Calculated properties

[r2SCAN] Gd4PdGa12 (Im-3m), (111) surface: γ_surf = 1.17 J/m²
[r2SCAN] LaGdO3 (lanthanum gadolinium oxide) (Pnma), (110) surface: γ_surf = 1.17 J/m²
[r2SCAN] Co3In6Te (I4/mmm), (100) surface: γ_surf = 0.60 J/m²
[r2SCAN] TaNbN2 (Pmm2), (101) surface: γ_surf = 2.98 J/m²